Compound & System & Functional & Remark & Net s spin on the atom (in its PAW sphere) [electrons] & Net p spin on the atom (in its PAW sphere) [electrons] & Net d spin on the atom (in its PAW sphere) [electrons] \\
\hline
InGaZnO$_4$ in a low-density amorphous state at 4.75 g/cm³ & In atom (neighbours O at 2.06, 2.12, 2.13, 2.18 and 2.20 Å; nearest metal Ga at 3.01 Å; 4.63 Å from the defect) at an O vacancy (charge +1; the missing O was bonded to 2 Ga and 1 Zn; nearest metals Ga at 1.7 Å, Ga at 1.9 Å, Zn at 2.3 Å, Ga at 3.6 Å and In at 3.8 Å) & HSE06 on r2SCAN geometries & a learned potential made the glass; this form is never the stable one in HSE06 & 0.005 & 0.004 & 0.001 \\